uncovered (110) face of molybdenum, surface Mo atom (bonded to 10 Mo, and to Ga and Cl of the adsorbate; 0.1 Å above the adsorbate-free surface's top heavy atom) beside reacted GaCl3 (split into Ga (on Mo) and 3 × Cl (on Mo)), surface concentration Γ = 0.89 nm⁻² by r2SCAN on r2SCAN+rVV10 geometries (remark: other products may be lower) => Bader charge of Mo (ground state) 0.12 e, Bader charge of Mo (with the core hole, counting its charge) -0.32 e